DFT results

delta-Al3Ni2 (space group P-3m1)
functional: RPA@r2SCAN
formation energy: -0.58 eV per atom
lab value: formation enthalpy -282.42 kJ/mol (298 K)

Pb2NiF6 (lead nickel fluoride) (space group P-3), in the Sn2NiF6 lattice
functional: rVV10+SOC
largest local spin magnetic moment μ_spin: 1.670 μB
magnitude of the largest atomic orbital magnetic moment: 0.147 μB

Ca3MgPNI2 (space group Pm)
functional: hybrid DFT (HSE06)
calculated direct band gap: 2.518 eV

InGa5Se5S (space group Cm)
functional: PET-OMAD-S+D3(BJ) (machine-learned potential)
formation energy: -0.53 eV per atom